DFT results

PBEsol+DMFT gives scandium on the iron site in LiLa2FeO6 (space group R-3) (1 of 4 replaced) (remark: not the ground state) a largest lasting moment of a d shell in the paramagnet of 2.768 μB and a largest instantaneous moment of a d shell of 3.053 μB.
PBEsol+DMFT gives the (001) surface of Ti5MnPt6 (space group Immm) (5.9 Å film) a largest lasting moment of a d shell in the paramagnet of 3.255 μB and a largest instantaneous moment of a d shell of 3.494 μB.
PBEsol+DMFT predicts that ScPdNiGa (space group F-43m) has a largest lasting moment of a d shell in the paramagnet of 0.098 μB, a largest instantaneous moment of a d shell of 1.001 μB and a mass enhancement of the quasiparticles of 1.193.
PBEsol+DMFT gives MoIr (space group P4/mmm) a largest lasting moment of a d shell in the paramagnet of 0.093 μB, a largest instantaneous moment of a d shell of 1.755 μB and a mass enhancement of the quasiparticles of 1.073.
PBEsol+DMFT predicts that FeCo4Ni7 (space group P-1) has a largest lasting moment of a d shell in the paramagnet of 2.461 μB and a largest instantaneous moment of a d shell of 2.714 μB.
PBEsol+DMFT gives a neutral iron vacancy (next to 3 Fe and 7 Ga) in ZrFe5Ga7 (space group Cm) (26 atoms/cell) a largest lasting moment of a d shell in the paramagnet of 1.779 μB and a largest instantaneous moment of a d shell of 2.318 μB.
PBEsol+DMFT predicts that MnRh2Ga (110) (space group Fm-3m) (d_slab = 6.3 Å) has a largest lasting moment of a d shell in the paramagnet of 4.063 μB and a largest instantaneous moment of a d shell of 4.148 μB.
PBEsol+DMFT gives iodine on the sulfur site (site 1 of 6) in WVS3Se (space group P3m1) (1 of 18 replaced) a largest lasting moment of a d shell in the paramagnet of 0.542 μB and a largest instantaneous moment of a d shell of 1.863 μB.
PBEsol+DMFT predicts that VMo2 (001) (space group C2/m) (d_slab = 4.4 Å) has a largest lasting moment of a d shell in the paramagnet of 0.293 μB, a largest instantaneous moment of a d shell of 1.887 μB and a mass enhancement of the quasiparticles of 1.225.
PBEsol+DMFT gives CaNi4O8 (space group R-3m) a largest lasting moment of a d shell in the paramagnet of 1.732 μB and a largest instantaneous moment of a d shell of 1.811 μB.
PBEsol+DMFT predicts that HfVF6 (space group Fm-3m) has a largest lasting moment of a d shell in the paramagnet of 2.958 μB and a largest instantaneous moment of a d shell of 2.985 μB.
PBEsol+DMFT predicts that a neutral indium vacancy in ScCoCuIn (space group F-43m) (32 atoms/cell) has a largest lasting moment of a d shell in the paramagnet of 0.692 μB and a largest instantaneous moment of a d shell of 1.509 μB.
PBEsol+DMFT predicts that Y2Ni4GeAs3 (space group P-4m2) has a largest lasting moment of a d shell in the paramagnet of 0.070 μB and a largest instantaneous moment of a d shell of 0.986 μB.
PBEsol+DMFT gives a (0001)-cut slab of FeCo4 (slab thickness ca. 8 Å, Miller indices {111} in the underlying cubic lattice, Pt substitution at the outermost Co positions) a largest lasting moment of a d shell in the paramagnet of 2.223 μB and a largest instantaneous moment of a d shell of 2.593 μB.
PBEsol+DMFT predicts that TaWCr2 (110) (space group Fm-3m) (d_slab = 6.4 Å) has a largest lasting moment of a d shell in the paramagnet of 0.795 μB, a largest instantaneous moment of a d shell of 2.183 μB and a mass enhancement of the quasiparticles of 1.458.
PBEsol+DMFT gives Pd3Sn (space group R-3m) a largest lasting moment of a d shell in the paramagnet of 0.011 μB, a largest instantaneous moment of a d shell of 0.674 μB and a mass enhancement of the quasiparticles of 1.027.
PBEsol+DMFT predicts that a (100) film of Ir3Co (about 8 Å thick) has a largest lasting moment of a d shell in the paramagnet of 1.133 μB, a largest instantaneous moment of a d shell of 1.746 μB and a mass enhancement of the quasiparticles of 1.593.
PBEsol+DMFT gives a neutral silicon vacancy in Fe5Al4Si (space group P4/mmm) (40 atoms/cell) a largest lasting moment of a d shell in the paramagnet of 0.595 μB and a largest instantaneous moment of a d shell of 1.745 μB.
PBEsol+DMFT predicts that L12 CrPt3 (space group Pm-3m) has a largest lasting moment of a d shell in the paramagnet of 3.358 μB and a largest instantaneous moment of a d shell of 3.643 μB.
PBEsol+DMFT gives strontium on the calcium site in CaCo3Ga2 (space group P6/mmm) (1 of 6 replaced) a largest lasting moment of a d shell in the paramagnet of 0.571 μB and a largest instantaneous moment of a d shell of 1.461 μB.
PBEsol+DMFT gives orthorhombic MnNiGe a largest lasting moment of a d shell in the paramagnet of 3.133 μB and a largest instantaneous moment of a d shell of 3.377 μB.
PBEsol+DMFT predicts that a neutral Ru vacancy in K2RuBr6 (space group Fm-3m) (36-atom cell) has a largest lasting moment of a d shell in the paramagnet of 2.599 μB and a largest instantaneous moment of a d shell of 2.898 μB.
PBEsol+DMFT predicts that zirconium on the titanium site (3-fold site) in Ti2Mo2S7Te (space group P3m1) (1 of 8 replaced) has a largest lasting moment of a d shell in the paramagnet of 0.335 μB and a largest instantaneous moment of a d shell of 1.739 μB.
PBEsol+DMFT predicts that CrMnRuSb (110) (space group F-43m) (d_slab = 8.6 Å) has a largest lasting moment of a d shell in the paramagnet of 3.962 μB and a largest instantaneous moment of a d shell of 4.111 μB.
PBEsol+DMFT predicts that the (100) surface of Mn5Ge (space group Cmmm) (5.6 Å film) has a largest lasting moment of a d shell in the paramagnet of 3.329 μB and a largest instantaneous moment of a d shell of 3.526 μB.
PBEsol+DMFT predicts that Fe5Ni3Ir3Ga (space group C2) has a largest lasting moment of a d shell in the paramagnet of 1.960 μB and a largest instantaneous moment of a d shell of 2.443 μB.
PBEsol+DMFT gives Mn5Co6Si (001) (space group Immm) (d_slab = 17.8 Å) a largest lasting moment of a d shell in the paramagnet of 3.691 μB and a largest instantaneous moment of a d shell of 3.822 μB.
PBEsol+DMFT predicts that Mn2Zn5 (001) (space group C2/c) (d_slab = 10.2 Å) (remark: not the ground state) has a largest lasting moment of a d shell in the paramagnet of 3.732 μB and a largest instantaneous moment of a d shell of 3.797 μB.
PBEsol+DMFT predicts that VMn2Al5 (100) (space group I4/mmm) (d_slab = 3.8 Å) has a largest lasting moment of a d shell in the paramagnet of 3.038 μB and a largest instantaneous moment of a d shell of 3.289 μB.
PBEsol+DMFT gives a neutral Co-on-Ni antisite (next to 4 Co and 8 Ni) in CoPtNi3 (space group I4mm) (25-atom cell) a largest lasting moment of a d shell in the paramagnet of 1.338 μB and a largest instantaneous moment of a d shell of 1.783 μB.
PBEsol+DMFT predicts that Ti2In (space group I4/mmm) has a largest lasting moment of a d shell in the paramagnet of 0.174 μB, a largest instantaneous moment of a d shell of 1.676 μB and a mass enhancement of the quasiparticles of 1.244.
PBEsol+DMFT predicts that SrMnPdAs2 (100) (space group I-4m2) (d_slab = 8.3 Å) has a largest lasting moment of a d shell in the paramagnet of 3.232 μB and a largest instantaneous moment of a d shell of 3.430 μB.